* m-HfO2(-111) chlorinated to 9.2 Cl per nm², reaction HfI3* + Cl* → Hf vacancy + HfClI3(g) at a top Hf atom (originally bonded to 4 O and 3 Cl), simulation cell with a 1.31 nm² cross-section parallel to the surface: ωB97M-V//r2SCAN+rVV10 (remark: not checked against measurements; includes the strain of a crowded layer; may include a rearrangement of the surface) E_des of the etch product 1.71 eV